DFT results

GGA-PBEsol gives beta-silicon carbide a crystallographic density D$_{x}$ of 3.222 g/cc, a mean NN distance of 1.886 Å, a lattice parameter a of 4.356 Å and a shortest interatomic distance involving Si of 1.886 Å. Experiment gives it a density of 3.16 g/cm³ (β) and a = 4.36 Å (3C, 300 K).
r²SCAN gives rhombohedral V$_{7}$MnO$_{12}$ (R$\bar{3}$) a maximum local spin moment of 4.610 μ_B.
AM05 gives C15 NaPt$_{2}$ (Fd$\bar{3}$m) a bulk modulus K of 140 GPa.
r²SCAN gives half-Heusler niobium iron antimonide (remark: without LO-TO splitting) a highest phonon wavenumber at q = 0 (without LO–TO splitting) of 264 cm⁻¹.